{"formula": "In₂S₃ monolayer in the α-In₂Se₃ structural family", "case": "at +2% biaxial strain, in a form with sixfold metals and the middle anion off-centre, on the polar form's lattice", "xc": "r²SCAN", "remark": "not checked against measurements", "energy relative to the polar form [meV per 5-atom cell]": 74.84}
{"formula": "a-InGaO (In:Ga = 1:5)", "case": "O atom (neighbours Ga at 1.88 Å (which has 4 O), Ga at 1.98 Å (6 O), Ga at 2.00 Å (5 O), Ga at 2.30 Å (5 O)), sample 1, generated by quenching, no defect introduced, smeared by 1 eV, energy axis anchored to the peak position measured for ZnO", "xc": "LAK with a full core hole on r2SCAN geometries", "remark": "not checked against measurements; a learned potential made the glass", "peak cross-section of the O K-edge absorption (1st of 3 peaks) [Mb]": 1.51, "peak cross-section of the O K-edge absorption (2nd of 3 peaks) [Mb]": 0.91, "peak cross-section of the O K-edge absorption (3rd of 3 peaks) [Mb]": 0.62}
{"formula": "reaction IrCp(CO)2* + O* → Ir(cyclo[CCHCHCHCH])(CO)2* + OH* on Ir(111) precovered with 5.0 O per nm²", "case": "slab cell with a surface area of 1.61 nm²", "xc": "harmonic transition-state theory on optB88-vdW//rev-vdW-DF2", "remark": "the same calculation in rev-vdW-DF2 missed its lab check on clean surfaces' barriers; an adsorbate's ring lies on the surface, and has nearly left its metal; may be too fast, as any rise to the separated fragments isn't counted", "log10 of the forward rate constant in s⁻¹ (200 °C, per site at unit coverages)": 3.5, "log10 of the forward rate constant in s⁻¹ (300 °C, per site at unit coverages)": 5.3, "log10 of the forward rate constant in s⁻¹ (400 °C, per site at unit coverages)": 6.6}
{"formula": "subsurface interstitial O under the Al-terminated NiAl(100) surface", "case": "the most weakly bound atom of an adsorbed layer of 10.6 O atoms/nm² (7 per cell), with the others left on the surface, most stable site 2.15 to 4.3 Å deep", "xc": "rev-vdW-DF2", "remark": "the layer reconstructs the surface, and other reconstructions may be lower; a whole plane shifted sideways, so it may depend on the slab's size; metastable, as a structure with another adatom moved lies lower", "height of O above the clean surface's top atoms [Å]": -2.41, "distance from O to the nearest Al [Å]": 1.89, "distance from O to the nearest Ni [Å]": 2.10, "distance from O to the nearest other O of the layer [Å]": 4.47, "Bader charge of O [e]": -1.65}
{"formula": "Y/Cl co-doped ZrO₂ (antipolar o-phase, Pbca, 6.25% Y on cation sites, 3.12% Cl on anion sites)", "case": "relaxed lattice parameters and positions (zero stress), one Zr₃₀Y₂O₆₂Cl₂ SQS, no configurational averaging", "xc": "HSE06 on r2SCAN+rVV10 geometries", "remark": "not checked against measurements", "energy relative to the polar Pca21 phase [meV per formula unit]": -10.6}
{"formula": "Al₄Sb₃As", "sg": "P4̄3m", "case": "point defect Pb_Al, ordered alloy", "xc": "r2SCAN+rVV10 with HSE06 band edges", "remark": "this method missed its lab check", "highest stable charge [e]": 1}
{"formula": "bare TiN(100)", "case": "Si atom (bonded to 4 O, and to N of the surface) of intact adsorbed Si(OEt)4, coverage 0.86 per nm²", "xc": "r2SCAN ΔSCF on r2SCAN+rVV10 geometries", "remark": "not checked against measurements; the hole is probably overscreened in this small cell", "core-level Si 2p3/2 binding-energy shift (relative to Si bonded to 4 O in gaseous Si(OEt)4, after adding the adsorbate-free surface's work function) [eV]": -1.64, "final-state (screening) part of the Si 2p3/2 shift (relative to Si bonded to 4 O in gaseous Si(OEt)4, after adding the adsorbate-free surface's work function) [eV]": -2.59}
{"formula": "amorphous Sc2O3", "case": "one Ar atom", "xc": "transition-state theory on rev-vdW-DF2 on r2SCAN+rVV10 geometries", "remark": "not checked against measurements; a learned potential made the glass; uncertain by an order of magnitude or more; a real film may be far more permeable; in some cells a lower path may be missing, or what the saddle joins is unconfirmed, or the top is approximate, as no saddle converged, or the gas only turns or shifts at the saddle", "log10 of the permeability in mol/(m s Pa) (dilute gas, 25 °C, median over 5 cells)": -97.2, "log10 of the permeability in mol/(m s Pa) (dilute gas, 200 °C, median over 5 cells)": -66.6, "log10 of the permeability in mol/(m s Pa) (dilute gas, 400 °C, median over 5 cells)": -51.1}
{"formula": "MeOH adsorbed on AlN(10-10), with one NH2 on each top Al and one H on each top N", "case": "molecular adsorbate, areal density 1.08 nm⁻²", "xc": "r2SCAN+rVV10", "remark": "not checked against measurements", "adsorption energy (negative if bound) [eV]": -0.60}
{"formula": "amorphous Ga-Zn oxide (Ga:Zn = 1:1)", "case": "O atom (bonded to 2 Ga and 1 Zn at 1.83 to 1.93 Å), defect-free, quenched sample 6", "xc": "r2SCAN with semicore states", "remark": "such values missed their lab check; a learned potential made the glass", "quadrupole coupling C_Q of ¹⁷O [MHz]": 4.25}
{"formula": "O3≡Si• dangling bond near the SiO₂/Si₀.₅Ge₀.₅(001) interface, with the Si₀.₅Ge₀.₅ pseudomorphically strained to Si", "case": "3.6 Å into the amorphous SiO2 from interface 2, total charge 0, reaction: Si-F + H2O → Si-OH + HF", "xc": "HSE06", "remark": "one path at one site in one model; not checked against measurements", "forward barrier [eV]": 1.29}
{"formula": "amorphous multicomponent oxide with In, Ga and Zn cations in a mole ratio of 4:1:1", "case": "O atom (of a hydroxyl; neighbours Ga at 1.91 Å (which has 4 O), In at 2.28 Å (5 O), In at 2.61 Å (6 O); H at 0.970 Å; 0.97 Å from the defect) at interstitial H (charge -1; as a hydroxyl; nearest metals Ga at 2.4 Å, In at 2.7 Å, In at 2.7 Å, In at 2.9 Å and In at 3.1 Å)", "xc": "LAK on r2SCAN geometries", "remark": "such values missed their lab check; a learned potential made the glass; metals trap two of the electrons, and in HSE06 such forms are almost never as stable as charge +1; includes a lasting rearrangement of the glass", "quadrupole coupling C_Q of ¹⁷O [MHz]": -7.02, "field-gradient asymmetry η": 0.69}